Simulation summary

Ni-Pt-Co compound NiPt3Co4 in C222, No. 21 by GGA-PBEsol → longitudinal sound velocity v_l (polycrystalline) 5.121 km s⁻¹, polycrystalline transverse sound velocity 2.662 km s⁻¹, Θ_D (elastic) 383.6 K
Ti-W-Al compound Ti2WAl in P4/mmm, No. 123 by GGA-PBEsol → cell volume per atom 15.7 A^3/atom
B2NP in Pmc21, +3.6% biaxial strain in the (001) plane, other dimensions held by LDA → ΔE vs. the undeformed cell 40.98 meV/atom, average in-plane normal stress (+ tensile, − compressive) 20.15 GPa
AuBrCa2O2 in R-3m, No. 166 by HSE → calculated direct gap E_g,dir 4.072 eV, hole eff. mass (directional harmonic avg.) 0.839 m_0, modulus of rigidity (Hill average) 24.16 GPa, E_VRH 63.89 GPa, elastic stiffness c11 99.44 GPa, elastic stiffness c12 47.11 GPa
copper silver boride (Cu2AgB) in R3m, No. 160 by r²SCAN → calculated E_gap 0.00 eV
CsNa2Sb in Fm-3m by GGA-PBEsol → electron band mass 0.27 m_0
As3GaIn6Sb4 in Cm, No. 8 by r²SCAN → shortest As–neighbor distance in the first coordination shell 2.492 angstrom, longest As bond length in the first coordination shell 2.688 angstrom
CN5Nb6 in Amm2, No. 38 by PET-MAD-S 1.6 (machine-learned potential) → modulus of rigidity (Hill average) 156.2 GPa, E_VRH 389.7 GPa, VRH Poisson's ratio 0.248, longitudinal sound velocity v_l (polycrystalline) 7.828 km s⁻¹, polycrystalline transverse sound velocity 4.533 km s⁻¹, Θ_D (elastic) 660.9 K